Computed values

formula, symmetry, method, bulk resistivity times mean free path along the axis where the product is largest [×10⁻¹⁶ Ω m²]
Al2RhRu, P4/mmm, r2SCAN meta-GGA, 11.3
AlZn8, I4/mmm, r2SCAN meta-GGA, 7.26
Au2VZr5, P-4m2, r2SCAN meta-GGA, 40.4
Nb4Zn, C2/m, r2SCAN meta-GGA, 12.6
LaRuH5, P21/m, r2SCAN meta-GGA, 148
Ag3Au4Ca2, Fmmm, r2SCAN meta-GGA, 19.8
HgZr, P4/mmm, r2SCAN meta-GGA, 23.5
Al3MoNb12, Pmmm, r2SCAN meta-GGA, 18.3